First-principles data

VSiCSn, sheet by DFT (PBE) (remark: not the ground state; doubtful) => work function Φ 4.37 eV
SnHfSe₂Te₂, two-dimensional crystal by DFT (PBE) (remark: doubtful) => work function Φ 5.26 eV
SnCuO2, sheet, +3% uniaxial strain in its plane, at right angles to a shortest lattice vector by DFT (PBEsol) (remark: doubtful) => work function Φ 5.33 eV
Cd₂PCl, two-dimensional crystal, +2.4% uniaxial strain in its plane, at right angles to a shortest lattice vector by DFT (PBE) (remark: doubtful) => work function Φ 4.56 eV
SnZrHf₂Se₈, two-dimensional crystal, +1% biaxial strain in its plane by SCAN => work function Φ 6.07 eV
RuFeBr6, sheet, -0.8% biaxial strain in its plane by HSE06 hybrid DFT (remark: doubtful: this k-mesh is coarse for a metal) => work function Φ 5.98 eV
ordered W₀.₅Mo₀.₅S₂, two-dimensional crystal, +1.5% uniaxial strain in its plane, at right angles to a shortest lattice vector by PBE+SOC => work function Φ 5.65 eV
MoTaS₄, two-dimensional crystal, -0.8% biaxial strain in its plane by WC => work function Φ 6.03 eV
TaTe₂, two-dimensional crystal by DFT (PBE) => work function Φ 4.40 eV
WSeTe, two-dimensional crystal, +1.5% uniaxial strain along a shortest lattice vector by r2SCAN meta-GGA => work function Φ 4.81 eV
PbTaPCl, two-dimensional crystal by DFT (PBE) (remark: doubtful) => work function Φ 3.92 eV
ReWTe₄, two-dimensional crystal by revPBE => work function Φ 4.25 eV